DFT results

Task: estimate the r2SCAN+U result for CuMgF₄ (I4/mcm).
Answer: Mg NQCC (absolute value) 2.55 MHz, highest Mg NQR frequency 0.764 MHz, F-site Vzz 6.51 ×10²¹ V/m² and F quadrupolar asymmetry parameter ηQ 0.77

Task: estimate the r2SCAN result for Nb4GaAl (P4/mcc).
Answer: Ga NQCC (absolute value) 27.3 MHz, highest Ga NQR frequency 13.6 MHz, Al-site Vzz 1.40 ×10²¹ V/m², Al quadrupolar asymmetry parameter ηQ 0.00, Al NQCC (absolute value) 4.96 MHz and highest Al NQR frequency 1.49 MHz

Q: What does r2SCAN give for Sc₄Hf₂Zr (Immm)?
A: The Zr NQCC (absolute value) is 25.1 MHz and the highest Zr NQR frequency is 6.72 MHz.

Q: What does r2SCAN+U give for KUPuBr₆ (P3̄1c)?
A: The Br NQCC (absolute value) is 57.3 MHz and the highest Br NQR frequency is 29.1 MHz.

Task: estimate the r2SCAN+rVV10 result for TlZnRuCl₆ (P312).
Answer: Cl NQCC (absolute value) 27.2 MHz and highest Cl NQR frequency 15.3 MHz

Task: estimate the r2SCAN result for ZrPt₅Ga (P4/mmm).
Answer: Ga NQCC (absolute value) 2.63 MHz and highest Ga NQR frequency 1.31 MHz

Q: What does r2SCAN give for NaBa₃PaO₆ (R3̄c)?
A: The Ba NQCC (absolute value) is 40.8 MHz, the highest Ba NQR frequency is 20.4 MHz, the Pa-site Vzz is 8.17 ×10²¹ V/m², the Pa quadrupolar asymmetry parameter ηQ is 0.00, the O-site Vzz is -1.95 ×10²¹ V/m² and the O quadrupolar asymmetry parameter ηQ is 0.15.

Task: estimate the r2SCAN result for LaZrP₂ (R3̄m).
Answer: Zr NQCC (absolute value) 7.58 MHz, highest Zr NQR frequency 2.27 MHz, P-site Vzz -0.29 ×10²¹ V/m² and P quadrupolar asymmetry parameter ηQ 0.00

Q: What does r2SCAN give for VCrAs4 (Cm)?
A: The Cr NQCC (absolute value) is 9.16 MHz and the highest Cr NQR frequency is 4.65 MHz.

Task: estimate the r2SCAN+rVV10 result for C₁₄H₁₈CuIN₄S₂ (C2/c).
Answer: S NQCC (absolute value) 36.0 MHz, highest S NQR frequency 19.9 MHz, I-site Vzz 24.6 ×10²¹ V/m², I quadrupolar asymmetry parameter ηQ 0.40, I NQCC (absolute value) 409 MHz and highest I NQR frequency 119 MHz

Q: What does r2SCAN give for KCrP₂O₅S₂ (C2)?
A: The S NQCC (absolute value) is 26.5 MHz and the highest S NQR frequency is 14.2 MHz.

Task: estimate the r2SCAN result for Y₄Al₂O (I4/mmm).
Answer: O NQCC (absolute value) 2.77 MHz and highest O NQR frequency 0.831 MHz

Task: estimate the r2SCAN result for CaLaIr₄Ga₄ (P4/mmm).
Answer: La NQCC (absolute value) 101 MHz and highest La NQR frequency 21.6 MHz

Q: What does r2SCAN give for Al2(B3O7)(OH) (Pnma)?
A: The H NQCC (absolute value) is 0.281 MHz and the highest H NQR frequency is 0.213 MHz.

Q: What does r2SCAN give for K₆TiF₁₂ (R3̄)?
A: The Ti NQCC (absolute value) is 7.25 MHz and the highest Ti NQR frequency is 1.55 MHz.

Q: What does r2SCAN give for Cs2MgGeO4 (Pc)?
A: The Ge NQCC (absolute value) is 1.51 MHz and the highest Ge NQR frequency is 0.241 MHz.

Task: estimate the r2SCAN result for Ru₂MoGa (P4/mmm).
Answer: Mo NQCC (absolute value) 3.48 MHz, highest Mo NQR frequency 1.04 MHz, Ga-site Vzz -2.54 ×10²¹ V/m², Ga quadrupolar asymmetry parameter ηQ 0.00, Ga NQCC (absolute value) 10.5 MHz and highest Ga NQR frequency 5.26 MHz

Q: What does r2SCAN give for Sc₈Ru₂Al (Imm2)?
A: The Al NQCC (absolute value) is 3.07 MHz and the highest Al NQR frequency is 0.841 MHz.

Q: What does r2SCAN give for Sc₃IrPd₂Sn₃ (P6̄2m)?
A: The Pd NQCC (absolute value) is 210 MHz, the highest Pd NQR frequency is 62.9 MHz, the Sn-site Vzz is 10.1 ×10²¹ V/m² and the Sn quadrupolar asymmetry parameter ηQ is 0.43.

Q: What does r2SCAN give for SrMg₄In (Pmma)?
A: The In NQCC (absolute value) is 123 MHz and the highest In NQR frequency is 20.5 MHz.

Task: estimate the r2SCAN result for La₂NiCuCd₄ (Amm2).
Answer: Cu NQCC (absolute value) 40.4 MHz and highest Cu NQR frequency 20.3 MHz

Task: estimate the r2SCAN result for Bi₂O₂(SO₄) (C2/c).
Answer: S NQCC (absolute value) 0.256 MHz and highest S NQR frequency 0.138 MHz

Task: estimate the r2SCAN result for Sc₆CrBi₂ (P6̄2m).
Answer: Bi NQCC (absolute value) 39.6 MHz and highest Bi NQR frequency 6.59 MHz

Q: What does r2SCAN+rVV10 give for NbOIBrCl (C2)?
A: The O NQCC (absolute value) is 1.05 MHz, the highest O NQR frequency is 0.309 MHz, the I-site Vzz is 22.9 ×10²¹ V/m², the I quadrupolar asymmetry parameter ηQ is 0.67, the I NQCC (absolute value) is 381 MHz and the highest I NQR frequency is 107 MHz.

Task: estimate the r2SCAN result for SrCuScSe₃ (Cmcm).
Answer: Cu NQCC (absolute value) 3.86 MHz, highest Cu NQR frequency 2.02 MHz, Sc-site Vzz 0.71 ×10²¹ V/m², Sc quadrupolar asymmetry parameter ηQ 0.20, Sc NQCC (absolute value) 3.76 MHz and highest Sc NQR frequency 0.803 MHz

Q: What does r2SCAN+rVV10 give for BaHfCl₆ (C2/c)?
A: The Hf NQCC (absolute value) is 724 MHz and the highest Hf NQR frequency is 154 MHz.

Q: What does r2SCAN give for Y6In2Ga (P-62m)?
A: The Ga NQCC (absolute value) is 23.3 MHz and the highest Ga NQR frequency is 11.6 MHz.

Q: What does r2SCAN give for CrPd4 (I4/m)?
A: The Pd NQCC (absolute value) is 44.4 MHz and the highest Pd NQR frequency is 12.1 MHz.

Task: estimate the r2SCAN+U+rVV10 result for CsSrMn₂Cl₈ (P3̄).
Answer: Sr NQCC (absolute value) 17.6 MHz, highest Sr NQR frequency 2.93 MHz, Mn-site Vzz 4.25 ×10²¹ V/m², Mn quadrupolar asymmetry parameter ηQ 0.00, Mn NQCC (absolute value) 33.9 MHz and highest Mn NQR frequency 10.2 MHz

Q: What does r2SCAN give for SrPt₂InGe (P2₁/m)?
A: The In NQCC (absolute value) is 66.0 MHz, the highest In NQR frequency is 10.8 MHz, the Ge-site Vzz is 4.65 ×10²¹ V/m², the Ge quadrupolar asymmetry parameter ηQ is 0.49, the Ge NQCC (absolute value) is 22.0 MHz and the highest Ge NQR frequency is 3.60 MHz.

Task: estimate the r2SCAN result for NiPdAu (P4/nmm).
Answer: Pd NQCC (absolute value) 4.17 MHz and highest Pd NQR frequency 1.25 MHz

Task: estimate the r2SCAN+U result for Li3Ni2CoO6 (C2/m).
Answer: Co NQCC (absolute value) 40.4 MHz and highest Co NQR frequency 8.59 MHz